DFT results

compound; case; theory; remark; electric quadrupole interaction constant C_Q(⁶⁷Zn) [MHz]; EFG tensor asymmetry
InGaZnO4 in the amorphous state; "Zn atom (neighbours O at 1.92, 2.03 and 2.18 Å; H at 1.67 Å; nearest metal Zn at 3.07 Å; 1.67 Å from the defect) at interstitial H (charge -1; as H on metal; nearest metals Zn at 1.7 Å, Zn at 1.7 Å, In at 2.6 Å, Ga at 3.3 Å and Zn at 3.3 Å)"; DFT-r2SCAN; "such values missed their lab check; a learned potential made the glass; usually not the lowest form at this charge; the sign means little, as η is near 1"; 16.1; 0.99